Task: estimate the DFT (r2SCAN) result for diffusion of Mg along the Cu(111)–Ru(0001) coincidence boundary (13:12 surface cells in registry, relative rotation 16.1°, ruthenium strained by -2.7% and -2.7%) (remark: this method missed its lab check; an idealized interface).
Answer: activation energy including any defect formation (along [-101]) 1.47 eV, activation energy including any defect formation (along [1-21]) 1.47 eV, activation energy in the easiest direction minus the bulk's -0.31 eV and activation energy in the easiest direction minus the bulk's, plus the segregation energy -0.54 eV

Task: estimate the DFT (r2SCAN) result for the Ta_Zr–Al_Zr pair in monoclinic zirconium dioxide (#14) (defect charge of 0) (remark: such values missed their lab check).
Answer: initial-state O 1s binding-energy shift from the perfect crystal (one atom 1.0 Å from the defect's centre) 0.08 eV, initial-state O 1s binding-energy shift from the perfect crystal (one atom 1.7 Å from the defect's centre) -0.22 eV, initial-state O 1s binding-energy shift from the perfect crystal (one atom 2.4 Å from the defect's centre) -0.29 eV, initial-state O 1s binding-energy shift from the perfect crystal (one atom 2.5 Å from the defect's centre) 0.46 eV, initial-state O 1s binding-energy shift from the perfect crystal (one atom 2.7 Å from the defect's centre) -0.33 eV and initial-state O 1s binding-energy shift from the perfect crystal (one atom 2.9 Å from the defect's centre) -0.04 eV

Q: What does LAK on r2SCAN geometries give for an O atom (bonded to 2 In and 1 Ga; 3.32 Å from the defect) at an O vacancy (charge 0; the missing O was bonded to 3 In and 1 Zn; nearest metals In at 2.0 Å, In at 2.1 Å, Zn at 2.5 Å, In at 2.7 Å and Zn at 2.9 Å) in amorphous In-Ga-Zn oxide (In:Ga:Zn = 3:1:1) (remark: such values missed their lab check; a learned potential made the glass; it may ionize in a larger cell)?
A: The quadrupole coupling C_Q of ¹⁷O is 5.06 MHz.

Q: What does binary-encounter-Bethe (BEB) theory on G0W0 levels//ωB97X-D3(BJ) give for gaseous YCl2(NEtMe) (name: dichloro(ethylmethylamido)yttrium) (remark: not checked against measurements)?
A: The peak total electron-impact ionization cross section is 22.9 Å² and the electron energy at the peak of the ionization cross section is 70 eV.

Q: What does HSE06+D3(BJ)//r2SCAN+rVV10 give for a single Mg adatom on α-cristobalite SiO2(101) with 2.4 OSiMe3 and 2.4 OH per nm² (adsorption only, no surface reaction) (remark: the same calculation in r2SCAN+rVV10 missed its lab check; an atom lies within the surface)?
A: The binding energy against the free atom (positive if bound) is 0.45 eV.

Task: estimate the DFT (r2SCAN) result for an O atom (bonded to 4 Zn; 2.96 Å from the defect) at interstitial H (charge -1; as H on metal; nearest metals Zn at 1.5 Å, Zn at 2.0 Å, Zn at 2.7 Å, Zn at 2.8 Å and Zn at 3.0 Å) in amorphous Ga-Zn oxide (Ga:Zn = 1:5) (remark: such values missed their lab check; a learned potential made the glass; usually not the lowest form at this charge; the sign means little, as η is near 1).
Answer: quadrupole coupling C_Q of ¹⁷O -1.33 MHz and field-gradient asymmetry η 0.97

Q: What does r2SCAN-D4/SMD//B3LYP-D4 give for OH⁻ attack on a Zr(OH)3-OZr(OH)3 cluster representing ZrO2 with Zr–O bond rupture in aqueous medium (with 6 extra water molecules treated explicitly, 1 mol L⁻¹ etchant, via hydrolysis) (remark: this method missed its lab check; the metal has fewer neighbors than in many solids, so may react far more easily than its film; the metal may hold too few waters; ωB97M-V's barriers on metals are below measured ones; forms with a further bridge, which can be much lower, were left out)?
A: The Gibbs energy barrier at 25 °C (largest rise from the reactants or any minimum reached first) is 41.5 kJ/mol and the log10 of the Eyring rate per bond in s⁻¹ (25 °C, 1 mol/L of etchant) is 5.5.

Task: estimate the DD-PBE0 on HSE06 geometries result for the V_P–Si_Ga pair in zinc-blende gallium phosphide (#216) (charge +1, spin 1/2, about Cs symmetry, nucleus: P with 1 Si at 2.29 Å and 3 Ga at 2.39 Å, 2.29 Å from the atom with the most spin, mean of 2 alike) (remark: this charge is never the stable one).
Answer: net spin on the atom (in its Voronoi cell) 0.049 electrons